Within rev-vdW-DF2, BC* dissociation into B* and C* on Rh(111) (remark: not checked against measurements) is found to have a ΔrE for separately adsorbed species of -0.29 eV.

Within RPBE//rev-vdW-DF2, the reaction Mo(CO)6* → Mo(CO)5* + CO* on Si-terminated hexagonal MoSi2(10-11) (remark: this method puts whole depositions too far uphill; the surface itself rearranges) is found to have a ΔrE for separately adsorbed species of 0.26 eV.